Crystal & Symmetry & Case & Method & Remark & Theoretical band gap [eV] & expt. \\
\hline
AuCsClF$_{2}$ & C2/m & - & HSE & doubtful: it relaxed to a cell whose proportions differ from the given one's by over 8% & 3.0 & - \\
(110)-oriented Ni$_{4}$Ir surface & I4/m & 11.9 Å film & PBEsol+DMFT & - & 0.0 & - \\
CsTiSeS2 & P-1 & - & GAM & - & 0.8 & - \\
Mg$_{2}$GeO$_{4}$ & Fddd & - & GGA-PBEsol & - & 3.1 & Mg2GeO4 (spinel, Fd-3m): optical gap 5.1 eV (film, spectroscopic ellipsometry) \\
Sc3CoZn2 & P4/mmm & (110) surface, 6.8 Å film & BEEF-vdW & - & 0.0 & - \\
(101)-oriented PtRh surface & P4/nmm & 10.2 Å film & r²SCAN+SOC & - & 0.0 & - \\
(11-20)-oriented Al$_{5}$Ag$_{2}$Ni surface & R3m & 5.7 Å film & HSE & - & 0.0 & - \\
(101)-oriented CuNb$_{2}$ surface & I4/mcm & 7.6 Å film & r²SCAN & - & 0.0 & - \\
Pt2FeNi2Si2 & C2/m & - & AM05 & - & 0.0 & - \\
BaGaAlTe4 & P4/nbm & (100) surface, 16.8 Å film & HSE & - & 2.1 & - \\
(110)-oriented HgAg$_{2}$GeS$_{2}$Se$_{2}$ surface & Fmm2 & 8.6 Å film & HSE & - & 1.4 & - \\
(110)-oriented chalcopyrite AlGaAs$_{2}$ surface & - & 10.0 Å film & mBEEF & - & 1.2 & - \\
TaCu$_{2}$LiSe$_{4}$ & P-42m & - & LDA & - & 1.5 & - \\
(10-10)-oriented PtScMg surface & P-62m & 12.3 Å film & GGA-PBEsol & - & 0.0 & - \\
Ag$_{2}$RbCsSSe & Pm & - & r²SCAN0 & - & 3.5 & - \\
Li2MnTeO6 & C2 & - & HSE & - & 3.9 & - \\
NiPd$_{3}$Si$_{3}$Ge & Pm & - & optB88-vdW & - & 0.0 & - \\
BiLuO$_{4}$ & I4$_{1}$/a & - & GGA-PBEsol & - & 0.6 & - \\
Al$_{2}$NiPtCo$_{2}$ & P4mm & - & PBEsol+SOC & - & 0.0 & - \\
PtSbSe & Pmn21 & (110) surface, 9.6 Å film & optB88-vdW & - & 0.0 & - \\
(10-10)-oriented Bi$_{2}$AgPt surface & P-3m1 & 7.7 Å film & HSE12 & - & 0.0 & - \\
U3PdPt2In3 intermetallic & P-6, hexagonal & - & HSE & - & 0.0 & - \\
AlN & - & - & LDA & - & 4.3 & band gap 6.2 eV (2H, 300 K) \\
Al$_{3}$W$_{6}$Nb$_{2}$Ta & Immm & - & HSE & doubtful: it relaxed to a cell whose proportions differ from the given one's by over 8% & 0.0 & - \\